{"compound": "Bi2Ti4O11", "space_group": "C2/m", "system": "vanadium-on-Ti substitution (site 2 of 2), site fraction 1/8", "method": "MS-PBEl", "remark": "doubtful: it includes the strain energy of another functional's geometry", "substitution energy [eV]": 2.20}
{"compound": "CaIrAl4Si2", "space_group": "P4/mmm", "system": "Ta_Ca defect, site fraction 1/4", "method": "rMS-RPBEl", "remark": "doubtful: it includes the strain energy of another functional's geometry", "substitution energy [eV]": 4.15}
{"compound": "ThRh2B2C", "space_group": "I4/mmm", "system": "Ga substituting for B, 1 in 10", "method": "SevenNet-l3i5 (machine-learned potential)", "substitution energy [eV]": 1.65}
{"compound": "Na3GaF6", "space_group": "R-3", "system": "Pb_Ga defect, site fraction 1/4", "method": "PBEsol+D3(BJ)", "remark": "doubtful: it includes the strain energy of another functional's geometry", "substitution energy [eV]": 3.89}
{"compound": "Li2In2STe3", "space_group": "C2", "system": "I_Te defect (site 1 of 2), site fraction 1/12", "method": "WC", "remark": "doubtful: it includes the strain energy of another functional's geometry", "substitution energy [eV]": -0.02}
{"compound": "wolframite InTaO4", "space_group": "P2/c", "system": "Pd_Ta defect, site fraction 1/4", "method": "HSE06", "substitution energy [eV]": 11.68}
{"compound": "LaNi4Cu", "space_group": "F-43m", "system": "Co_Cu defect, site fraction 1/4", "method": "MACE-MPA-0 (machine-learned potential)", "substitution energy [eV]": 1.05}
{"compound": "Ga2Al3As2Sb3", "space_group": "R3m", "system": "In_Al defect (next to 3 As and 1 Sb), site fraction 1/12", "method": "LDA", "substitution energy [eV]": 0.28}
{"compound": "C15 NbCr2", "system": "Au_Nb defect, site fraction 1/8", "method": "r²SCAN", "substitution energy [eV]": 0.70}
{"compound": "PbSi2C3", "space_group": "P3m1", "system": "Ga_Si defect (site 1 of 4), site fraction 1/12", "method": "r²SCAN", "substitution energy [eV]": 1.10}
{"compound": "ScTiNi4Al2", "space_group": "P4/mmm", "system": "Ta_Ti defect, site fraction 1/4", "method": "HSE06", "substitution energy [eV]": 0.52}
{"compound": "Ba2Pt3PdGa4", "space_group": "C222", "system": "Ge substituting for Ga (site 3 of 3), 1 in 12", "method": "PBEsol", "substitution energy [eV]": -0.01}
{"compound": "FePt3", "space_group": "P4/mmm", "system": "Ir_Pt defect (site 2 of 2), site fraction 1/24", "method": "r²SCAN", "substitution energy [eV]": 0.46}
{"compound": "Sc2S3", "system": "F_S defect (3-fold site) in a sheet, site fraction 1/21", "method": "HSE06", "remark": "doubtful: it includes the strain energy of another functional's geometry", "substitution energy [eV]": -1.80}
{"compound": "YCuO3", "space_group": "Pbcm", "system": "S substituting for O (next to 2 Cu), 1 in 24", "method": "MACE-MPA-0+D3(BJ) (machine-learned potential)", "substitution energy [eV]": 1.95}
{"compound": "PuSe", "space_group": "Fm-3m", "system": "Ta substituting for Pu, 1 in 16", "method": "PBEsol", "substitution energy [eV]": 3.60}
{"compound": "La3Pt4Ga4", "space_group": "C2/m", "system": "Au substituting for Pt (6-fold site), 1 in 12", "method": "PET-OMat-S (machine-learned potential)", "substitution energy [eV]": 0.88}
{"compound": "BaLa2Se3", "space_group": "P-3m1", "system": "Te_Se defect (next to 3 Ba and 3 La), site fraction 1/12", "method": "MS-PBEl", "remark": "doubtful: it includes the strain energy of another functional's geometry", "substitution energy [eV]": 0.78}
{"compound": "MnSn2", "space_group": "I4/mcm", "system": "Y_Sn defect, site fraction 1/16", "method": "PET-OMat-S (machine-learned potential)", "substitution energy [eV]": -0.58}
{"compound": "chalcopyrite CuAlTe2", "system": "Ga_Cu defect, site fraction 1/10", "method": "r²SCAN", "substitution energy [eV]": 1.47}
{"compound": "AgZn2AlO4", "space_group": "I-42m", "system": "Ge substituting for Al, 1 in 4", "method": "LDA", "remark": "doubtful: it includes the strain energy of another functional's geometry", "substitution energy [eV]": 3.52}
{"compound": "Ba2LuWO6", "space_group": "Fm-3m", "system": "Y_Lu defect, site fraction 1/4", "method": "r²SCAN", "substitution energy [eV]": 0.10}
{"compound": "GeS2", "space_group": "P42/nmc", "system": "Si_Ge defect, site fraction 1/8", "method": "r²SCAN+D3(BJ)", "substitution energy [eV]": -0.97}
{"compound": "CdHg4Te5", "space_group": "I-4", "system": "As substituting for Te (next to 4 Hg), 1 in 15", "method": "MS-PBEl", "remark": "doubtful: it includes the strain energy of another functional's geometry", "substitution energy [eV]": 0.98}